First-principles data

| Formula | Symmetry | Theory | Incompressibility [GPa] |
|---|---|---|---|
| tetragonal ordered InAs0.25P0.5Sb0.25 | I-42m | MACE-MPA-0 (machine-learned potential) | 54 |